Mo$_{4}$P$_{3}$Te$_{2}$ (R3m) by r²SCAN+D4 → ionisation energy of a free-standing layer 3.95 eV, vacuum-level shift from one side of a freestanding layer to the other 0.00 eV, computed band gap increase from bulk to freestanding monolayer 0.00 eV, areal magnetization of an isolated monolayer 0 μB per nm², energy of exfoliation 21.9 meV Å⁻²
MoHf$_{2}$Te$_{2}$ (I4/mmm) by optB86b-vdW → ionisation energy of a free-standing layer 4.04 eV, vacuum-level shift from one side of a freestanding layer to the other 0.00 eV, computed band gap increase from bulk to freestanding monolayer 0.00 eV, areal magnetization of an isolated monolayer 0 μB per nm², energy of exfoliation 31.3 meV Å⁻²